[rMS-RPBEl] Ta2W5 (space group R-3m), (0001) surface, 19.3 Å film: work function = 4.05 eV
[HSE06] ZrBaP2 (space group R-3m), point defect Li_i (q = 0), 28-atom supercell, referenced to the pure elements (remark: doubtful: it includes the strain energy of another functional's geometry): defect formation enthalpy ΔHf = -0.29 eV
[r2SCAN] Sc4SiSe3 (space group I4/mmm): average DOS within approximately ±0.4 eV of the Fermi level = 0.389 states/eV per atom
[PBEsol] RhNbBaAs2 (space group I-4m2) (remark: without LO-TO splitting): highest phonon wavenumber at q = 0 (without LO–TO splitting) = 262 1/cm
[HISS] strontium orthosilicate (010) surface (space group Fddd), t_film = 12.7 Å: E_vac − E_VBM = 6.46 eV
[HSE03] BeMgSi2As3P (space group P1): excess enthalpy over a mechanical mixture of I-4 MgBeSi2As4 and I-4 MgBeSi2P4 = 3.059 meV/atom
[r2SCAN] CaPdZn11 (space group P-1), Ag substituting for Zn (next to 1 Ca, 1 Pd and 12 Zn), 1 in 22: average DOS within approximately ±0.4 eV of the Fermi level = 0.315 states/eV per atom
[HSE06] Al5Cu4Co (100) surface (space group C2/m), t_film = 5.0 Å (remark: doubtful: it includes the strain energy of another functional's geometry): surface energy = 1.61 J m-2
[PBEsol] Nb2TiZrSi8 (space group C222): ΔEf = -0.66 eV per atom
[HSE06] Al4CuCo3 (110) surface (space group P2/m), t_film = 4.6 Å (remark: doubtful): work function = 4.55 eV
[r2SCAN] Ga2Al2S2TeSe3 (space group P1): theoretical band gap = 2.48 eV
[r2SCAN] CoMo4Ta5, (110) thin film, around 9 angstroms thick, outermost cobalt swapped out for ruthenium (remark: doubtful): work function = 4.74 eV
[MS0] Al3Rh (space group P42/mnm), point defect Fe_Rh, on 1 of 8 sublattice sites (remark: doubtful: it includes the strain energy of another functional's geometry): substitutional energy = 1.62 eV
[PBEsol] Zn2Pd2Ca (100) surface (space group I4/mmm), t_film = 6.1 Å: surface energy = 1.17 J m-2
[PBEsol] In4Hf3 (space group P4/mbm): average DOS within approximately ±0.4 eV of the Fermi level = 0.667 states/eV per atom
[PBEsol] ZnIr3 (space group P-6m2), point defect Vac_Zn (q = 0), Ir-rich case, periodic cell with 36 atoms: defect formation enthalpy ΔHf = 1.49 eV
[LDA] Sn4CdSe5 (100) surface (space group I4/m), t_film = 9.3 Å (remark: doubtful: it includes the strain energy of another functional's geometry): surface energy = 0.53 J m-2
[LDA] Zn4Cd2SeTe5 (space group P3m1), point defect Vac_Cd (q = 0) (site 2 of 2), calculated in a cell of 36 atoms: theoretical HOMO-LUMO energy gap ΔEHL = 0.000 eV
[r2SCAN] Zn2LaBaSi2 (11-20) surface (space group P-3m1), t_film = 6.4 Å: work function = 3.36 eV
[HSE06] InTl2N3O6 (space group C2) (remark: doubtful: it includes the strain energy of another functional's geometry): excess enthalpy over a mechanical mixture of P3121 TlNO2 and P3121 InNO2 = -2.361 meV/atom
[HISS] TlNiGaF6 (space group P312), (11-20) surface, 7.8 Å film: electron affinity (EA) = 2.55 eV
[PET-MAD-S 1.6+D3(BJ) (machine-learned potential)] CdZn3S3Te (space group Cm), (010) surface, 9.9 Å film: surface energy = 0.37 J m-2
[HSE06] ZrYPSe (space group R3m): average DOS within approximately ±0.4 eV of the Fermi level = 0.253 states/eV per atom
[r2SCAN] Sc4WRu5 (space group P4/mmm), (110) surface, 4.4 Å film: surface energy = 2.08 J m-2